Computed values

r2SCAN+rVV10 run on LiSrPuSe3 (P21/m) finished: abs(CQ) for Sr = 12.4 MHz, position of the highest-frequency peak in the strontium NQR spectrum = 2.04 MHz